Calculated properties

A neutral Se vacancy in PdSe2 [Pbca] (24-atom cell, Se-rich) was studied in r²SCAN (remark: doubtful: it includes the strain energy of another functional's geometry), where its E_f equals 0.97 eV.

Within GGA-PBEsol, a neutral vacancy on the Si sublattice (V_Si) in NiCoSi4 [P4/mmm] (24-atom supercell, elemental reference states) is found to have an E_f of 2.45 eV.

Neutral Pb on the S site (Pb_S) (5-fold site) in SnPbS2 [Amm2] (24-atom supercell, elemental reference states) was studied in r²SCAN, where its E_f equals 2.82 eV.

Within PET-OMAD-S (machine-learned potential), neutral Hf on the Ga site (Hf_Ga) (next to 6 Ga, 2 Hf and 4 Ti) in ordered Hf0.5Ti0.5Ga2 [I-4m2] (24-atom supercell, elemental reference states) is found to have an E_f of 0.96 eV.

Within PBE+D3, a neutral vacancy on the Bi sublattice (V_Bi) (site 3 of 3) in Bi3SbSTe5 [P1] (30-atom supercell, elemental reference states) (remark: doubtful: it includes the strain energy of another functional's geometry) is found to have an E_f of 2.09 eV.

A neutral vacancy on the Se sublattice (V_Se) (site 1 of 3) in Sn4Ge2Se3Te3 [Pm] (24-atom supercell, elemental reference states) was studied in r²SCAN+SOC (remark: doubtful: it includes the strain energy of another functional's geometry), where its E_f equals 2.33 eV.

Within LDA, a neutral C interstitial (C_i) in Ag (27-atom supercell, elemental reference states) (remark: doubtful: it includes the strain energy of another functional's geometry) is found to have an E_f of 3.62 eV.

Within PET-OMat-S (machine-learned potential), neutral Ca on the Ge site (Ca_Ge) (5-fold site) in Be2CaGe2 [P4/nmm] (30-atom supercell, elemental reference states) is found to have an E_f of 3.27 eV.

Within MACE-MPA-0 (machine-learned potential), a neutral O interstitial in wurtzite MgO [P63mc] (36-atom cell, Mg-rich) is found to have an E_f of 6.63 eV.

Within GGA-PBE, a neutral Zn interstitial (Zn_i) in hcp Zn (36-atom supercell, elemental reference states) (remark: doubtful: the k-mesh, or the interpolation on it, may be too coarse) is found to have an E_f of 1.56 eV.

Within r²SCAN, a neutral Zr interstitial (Zr_i) in ordered Hf0.75Zr0.25O2 [Amm2] (24-atom supercell, elemental reference states) (remark: doubtful: it includes the strain energy of another functional's geometry) is found to have an E_f of 4.03 eV.

Within MACE-MPA-0 (machine-learned potential), a neutral N interstitial (N_i) in rhombohedral Sb (32-atom supercell, elemental reference states) is found to have an E_f of 2.15 eV.

Within r²SCAN, a neutral vacancy on the O sublattice (V_O) (site 4 of 4) in NiLiP2O7 [C2] (33-atom supercell, elemental reference states) is found to have an E_f of 1.04 eV.

A neutral Mo interstitial in MoWS4 [P-6m2] (under -1% of biaxial strain in the (0001) plane, 24-atom cell, from the pure elements) was studied in rev-vdW-DF2, where its E_f equals 2.69 eV.

Within GGA-PBEsol, a neutral vacancy on the P sublattice (V_P) (next to 4 Ga) in Ga2InP3 [P3m1] (24-atom supercell, elemental reference states) is found to have an E_f of 3.11 eV.

Within GGA-PBE, a neutral vacancy on the S sublattice (V_S) (site 2 of 2) in PbBaS2O8 [Pmc21] (24-atom supercell, elemental reference states) is found to have an E_f of 8.55 eV.